a bilayer of α-In2Se3 (fourfold side up) on α-In2Se3 (fourfold side down) sliding from AbBcA BaCcB to AbBcA CbAaC stacking, at +4% biaxial strain, sites lettered from the bottom, anions in capitals by LDA (remark: not checked against measurements; rough, as the gap is nearly or fully closed; a change to the β form may be easier than sliding) -> potential energy barrier for sliding one layer over the other 33.66 meV per unit cell, E_barrier/A for interlayer sliding 2.267 meV/Å²